First-principles data

formula & symmetry & functional & result & expt. \\
\hline
ordered Ba₀.₁₂₅Sr₀.₈₇₅Sn₂ & Pm & PBEsol & mass density 5.916 g/cc; avg. NN distance r_NN 3.103 Å; lattice parameter along the a axis 9.167 Å; unit cell dimension b 7.015 Å; c-axis lattice parameter 11.57 Å; ∠(a, c) of the conventional cell 90.64 ° & - \\
Co₆In₂CN & Fm3̄m & r2SCAN & mass density 8.991 g/cc; avg. NN distance r_NN 2.073 Å; lattice parameter along the a axis 7.664 Å; mean nearest-neighbour (NN) distance of nitrogen for a coordination number of 6 1.913 Å; mean nearest-neighbour (NN) distance of carbon for a coordination number of 6 1.919 Å & - \\
Sn₂Ge₅Pb & R3m & PBEsol & mass density 5.999 g/cc; avg. NN distance r_NN 2.564 Å; lattice parameter along the a axis 4.270 Å; c-axis lattice parameter 42.48 Å; mean Pb-site bond distance (CN = 4) 2.723 Å & - \\
Zr3Ir2AgAl3 & P-62m & r2SCAN & mass density 8.819 g/cc; avg. NN distance r_NN 2.707 Å; lattice parameter along the a axis 7.325 Å; c-axis lattice parameter 3.432 Å; mean Ag-site bond distance (CN = 6) 2.636 Å & - \\
ordered BeSiP₁.₅Sb₀.₅ & C2 & r2SCAN & mass density 3.257 g/cc; avg. NN distance r_NN 2.229 Å; lattice parameter along the a axis 11.74 Å; unit cell dimension b 5.286 Å; c-axis lattice parameter 5.296 Å; ∠(a, c) of the conventional cell 116.3 ° & - \\
InCuSn & F-43m & r2SCAN & mass density 7.702 g/cc; avg. NN distance r_NN 2.750 Å; lattice parameter along the a axis 6.351 Å; mean Cu-site bond distance (CN = 8) 2.750 Å & - \\
FePt2Hg & P4/mmm & r2SCAN & mass density 16.84 g/cc; avg. NN distance r_NN 2.692 Å; lattice parameter along the a axis 2.904 Å; c-axis lattice parameter 7.562 Å; mean Hg-site bond distance (CN = 12) 2.951 Å & - \\
ordered Ta₀.₇₅Nb₀.₂₅Pd & I4/mmm & r2SCAN & mass density 13.72 g/cc; avg. NN distance r_NN 2.796 Å; lattice parameter along the a axis 5.593 Å; c-axis lattice parameter 8.213 Å; mean nearest-neighbour (NN) distance of niobium for a coordination number of 12 2.833 Å; mean nearest-neighbour (NN) distance of tantalum for a coordination number of 12 2.833 Å & - \\
Rb₂AuBr₃Cl & Amm2 & r2SCAN & mass density 4.179 g/cc; avg. NN distance r_NN 2.771 Å; lattice parameter along the a axis 4.464 Å; unit cell dimension b 10.49 Å; c-axis lattice parameter 10.91 Å; mean Au-site bond distance (CN = 4) 2.547 Å & - \\
Ag₅H₃F₂ & C2/m & r2SCAN & mass density 8.021 g/cc; avg. NN distance r_NN 2.072 Å; lattice parameter along the a axis 11.49 Å; unit cell dimension b 2.952 Å; c-axis lattice parameter 7.810 Å; ∠(a, c) of the conventional cell 114.9 ° & - \\
Zr4B2SnGe & P-6m2 & r2SCAN & mass density 6.449 g/cc; avg. NN distance r_NN 2.547 Å; lattice parameter along the a axis 3.467 Å; c-axis lattice parameter 14.29 Å; mean Zr-site bond distance (CN = 3) 2.393 Å & - \\
barium palladium phosphide BaPd₂P₂ & P4/mmm & r2SCAN & mass density 6.538 g/cc; avg. NN distance r_NN 2.620 Å; lattice parameter along the a axis 4.269 Å; c-axis lattice parameter 5.743 Å; mean Ba-site bond distance (CN = 16) 3.517 Å & a = 4.256, c = 5.647 Å (CeMg2Si2 type, powder) \\
zinc cobalt germanide ZnCo₃Ge₂ & P6/mmm & r2SCAN & mass density 7.844 g/cc; avg. NN distance r_NN 2.408 Å; lattice parameter along the a axis 4.977 Å; c-axis lattice parameter 3.823 Å; mean Zn-site bond distance (CN = 6) 2.489 Å & - \\
niobium palladium germanide NbPdGe & I4mm & r2SCAN & mass density 9.536 g/cc; avg. NN distance r_NN 2.662 Å; lattice parameter along the a axis 2.989 Å; c-axis lattice parameter 10.60 Å; mean Ge-site bond distance (CN = 12) 2.793 Å & - \\
niobium titanium vanadium silicide NbTiVSi₆ & Fmm2 & PBEsol & mass density 4.857 g/cc; avg. NN distance r_NN 2.589 Å; lattice parameter along the a axis 4.516 Å; unit cell dimension b 8.051 Å; c-axis lattice parameter 13.55 Å; mean Nb-site bond distance (CN = 14) 2.806 Å & - \\
SeO2 & Fdd2 & PBEsol & mass density 4.417 g/cc; avg. NN distance r_NN 1.720 Å; unit cell dimension b 9.927 Å; c-axis lattice parameter 4.300 Å; mean Se-site bond distance (CN = 4) 1.894 Å & SeO2 (downeyite, P42/mbc): density = 4.161 g/cm³ (X-ray) \\
ordered Mg₀.₂₅Hg₀.₇₅S & P4̄m2 & r2SCAN & mass density 6.229 g/cc; avg. NN distance r_NN 2.524 Å; lattice parameter along the a axis 4.157 Å; c-axis lattice parameter 11.64 Å; mean Hg-site bond distance (CN = 4) 2.565 Å & - \\
magnesium silicide MgSi & Cmcm & r2SCAN & mass density 2.341 g/cc; avg. NN distance r_NN 2.569 Å; lattice parameter along the a axis 4.090 Å; unit cell dimension b 9.971 Å; c-axis lattice parameter 3.645 Å; mean Mg-site bond distance (CN = 7) 2.873 Å & - \\
ordered Sc₀.₅Ga₀.₅N & P4/nmm & HSE06 & mass density 5.689 g/cc; avg. NN distance r_NN 2.056 Å; lattice parameter along the a axis 3.128 Å; c-axis lattice parameter 8.513 Å; mean Ga-site bond distance (CN = 6) 2.158 Å & - \\
calcium lead telluride CaPbTe₂ & Cmmm & HSE06 & mass density 6.196 g/cc; avg. NN distance r_NN 3.227 Å; mean nearest-neighbour (NN) distance of lead for a coordination number of 6 3.229 Å & - \\
Ni₄Bi₃PTe₄ & P3m1 & r2SCAN+rVV10 & mass density 8.528 g/cc; avg. NN distance r_NN 2.460 Å; lattice parameter along the a axis 7.684 Å; c-axis lattice parameter 5.343 Å; mean nearest-neighbour (NN) distance of phosphorus for a coordination number of 3 2.244 Å; mean nearest-neighbour (NN) distance of bismuth for a coordination number of 3 2.669 Å & - \\
KAlSbH & R3m & r2SCAN & mass density 2.995 g/cc; avg. NN distance r_NN 2.191 Å; lattice parameter along the a axis 4.361 Å; c-axis lattice parameter 19.07 Å; mean K-site bond distance (CN = 3) 2.772 Å & - \\
magnesium platinum aluminum germanide Mg₃PtAl₃Ge₂ & P6̄2m & r2SCAN & mass density 5.207 g/cc; avg. NN distance r_NN 2.632 Å; lattice parameter along the a axis 6.746 Å; c-axis lattice parameter 3.999 Å; mean Al-site bond distance (CN = 12) 2.891 Å & - \\
Li₂YSbSe₄ & P2/m & r2SCAN & mass density 4.823 g/cc; avg. NN distance r_NN 2.842 Å; lattice parameter along the a axis 6.915 Å; unit cell dimension b 4.052 Å; c-axis lattice parameter 7.064 Å; ∠(a, c) of the conventional cell 110.0 ° & - \\
Hf5Co3 & P4/mmm & r2SCAN & mass density 12.73 g/cc; avg. NN distance r_NN 2.756 Å; lattice parameter along the a axis 3.179 Å; c-axis lattice parameter 13.81 Å; Co-site bond distance averaged over the first neighbor shell 2.878 Å & - \\
chalcopyrite CuAlTe₂ & - & r2SCAN & mass density 5.238 g/cc; avg. NN distance r_NN 2.597 Å; lattice parameter along the a axis 6.042 Å; c-axis lattice parameter 12.01 Å; mean Al-site bond distance (CN = 4) 2.640 Å & density = 5.47 g/cm³ (chalcopyrite, 298 K), a = 5.976, c = 11.8 Å (chalcopyrite, 298 K) \\
Li4SrAs2 & R-3m & PBEsol & mass density 3.353 g/cc; avg. NN distance r_NN 2.660 Å; lattice parameter along the a axis 4.374 Å; c-axis lattice parameter 23.78 Å; mean As-site bond distance (CN = 7) 2.662 Å & - \\
intermetallic Al₄Sn & I4/m & r2SCAN & mass density 4.140 g/cc; avg. NN distance r_NN 2.841 Å; lattice parameter along the a axis 6.602 Å; c-axis lattice parameter 4.171 Å; mean Sn-site bond distance (CN = 12) 2.977 Å & - \\
V2Nb2CN & P3m1 & r2SCAN & mass density 7.055 g/cc; avg. NN distance r_NN 2.076 Å; lattice parameter along the a axis 3.014 Å; c-axis lattice parameter 9.386 Å; mean V-site bond distance (CN = 3) 2.028 Å & - \\
Sb2SiO5 & Cmc21 & PBEsol & mass density 5.442 g/cc; avg. NN distance r_NN 1.830 Å; lattice parameter along the a axis 15.33 Å; unit cell dimension b 5.265 Å; c-axis lattice parameter 5.316 Å; mean nearest-neighbour (NN) distance of antimony for a coordination number of 6 2.321 Å & - \\
titanium scandium oxide Ti₆Sc₂O & P3̄m1 & r2SCAN & mass density 4.257 g/cc; avg. NN distance r_NN 2.286 Å; lattice parameter along the a axis 6.099 Å; c-axis lattice parameter 4.760 Å; mean Sc-site bond distance (CN = 12) 3.023 Å & - \\
lithium beryllium antimonide LiBeSb & F4̄3m & r2SCAN & mass density 4.164 g/cc; avg. NN distance r_NN 2.613 Å; lattice parameter along the a axis 6.034 Å; mean Be-site bond distance (CN = 4) 2.613 Å & - \\